First-principles data

| compound | case | functional | remark | quadrupole coupling eQVzz/h of ³³S [MHz] | field-gradient asymmetry η | net spin on the atom (in its Voronoi cell) [electrons] | net s spin on the atom (in its PAW sphere) [electrons] | net p spin on the atom (in its PAW sphere) [electrons] | net d spin on the atom (in its PAW sphere) [electrons] |
|---|---|---|---|---|---|---|---|---|---|
| alpha-quartz SiO2 | S_{O}–O_{i} pair, charge -1, spin 1/2, about C1 symmetry, nucleus: S with 1 Si at 2.09 Å and 1 O at 2.40 Å, part of the defect and with the most spin | HSE | this charge is never the stable one | -37.5 | 0.66 | 0.743 | 0.013 | 0.470 | 0.001 |